Simulation summary

r²SCAN+rVV10 predicts that USnF$_{6}$ in P2/c, #13 has a net magnetization of 0.25 μB per atom.
r2SCAN gives Sr$_{3}$Ir$_{7}$Zn$_{2}$ in R-3m, #166 a net magnetization of 0.08 μB per atom.
r2SCAN gives Ti$_{5}$VFe$_{4}$ in P4/mmm, #123 a net magnetization of 0.00 μB per atom.
r2SCAN predicts that PuRu$_{2}$SiC in Cmcm, #63 has a net magnetization of 0.00 μB per atom.
r2SCAN predicts that Ni6PdPt12 in R-3 has a net magnetization of 0.51 μB per atom.
r²SCAN+rVV10 gives MnPa$_{2}$S$_{6}$ in Pnnm, #58 a net magnetization of 0.00 μB per atom.
r2SCAN gives CoPtZn$_{2}$ in P4/mmm, #123 a net magnetization of 0.00 μB per atom.
r²SCAN+rVV10 gives C12H16Cl3N8Ru in C2/c a net magnetization of 0.00 μB per atom.
r²SCAN+U gives Ga2UBr6 in P21/c a net magnetization of 0.22 μB per atom.
r²SCAN+rVV10 gives Ce$_{2}$SbBr$_{2}$ in P-3m1, #164 a net magnetization of 0.00 μB per atom.
r2SCAN predicts that CoPd$_{4}$Pt$_{5}$ in P4/mmm, #123 has a net magnetization of 0.50 μB per atom.
r2SCAN gives perovskite RbPdF$_{3}$ a net magnetization of 0.00 μB per atom.
r²SCAN+rVV10 gives C$_{4}$H$_{12}$FeN$_{10}$S$_{4}$ in P-1, #2 a net magnetization of 0.00 μB per atom.
r2SCAN gives FeIr3 in Imm2 a net magnetization of 0.00 μB per atom.
r2SCAN predicts that Y$_{3}$Mg$_{2}$TiS$_{8}$ in R-3m, #166 has a net magnetization of 0.07 μB per atom.
r2SCAN predicts that Co$_{2}$NiGa$_{2}$ in Cmcm, #63 has a net magnetization of 0.53 μB per atom.
r²SCAN+rVV10 gives Cs$_{3}$La$_{2}$PuS$_{6}$ in C2/m, #12 a net magnetization of 0.42 μB per atom.
r²SCAN+U gives BaSr$_{3}$Cu$_{8}$(BO$_{3}$)$_{8}$ in P222, #16 a net magnetization of 0.00 μB per atom.
r2SCAN gives Li$_{2}$SrPaF$_{8}$ in I-4, #82 a net magnetization of 0.08 μB per atom.
r²SCAN+U predicts that FrMnMo$_{2}$O$_{8}$ in C2/m, #12 has a net magnetization of 0.00 μB per atom.
r2SCAN predicts that ZrV2B6 in P6/mmm has a net magnetization of 0.00 μB per atom.
r²SCAN+U gives CaMg$_{6}$MnO$_{8}$ in P4/mmm, #123 a net magnetization of 0.00 μB per atom.
r²SCAN+rVV10 predicts that Y$_{7}$Bi$_{4}$ in C2/m, #12 has a net magnetization of 0.40 μB per atom.
r²SCAN+U predicts that Na$_{2}$LiPuBr$_{6}$ in R3, #146 has a net magnetization of 0.50 μB per atom.